Simulation summary

orthorhombic ZnCa₂O₃ (Immm), (010) face, 14.0 Å thin film
functional: r²SCAN+D3(BJ)-ATM
surface energy γ: 0.85 J/m2

hexagonal ordered Hf₀.₅Zr₀.₅As₀.₅P₀.₅ (P6̄m2), (112̄0) face, 7.4 Å thin film
functional: DFT (r2SCAN)
surface energy γ: 1.74 J/m2

TaRh (Pmma), (100) surface, 13.6 Å film
functional: hybrid DFT (HSE06)
remark: doubtful: it includes the strain energy of another functional's geometry
surface energy γ: 2.34 J/m2

Mg2LaInSi (I4mm), (100) surface, 8.8 Å film
functional: DFT (r2SCAN)
surface energy γ: 1.06 J/m2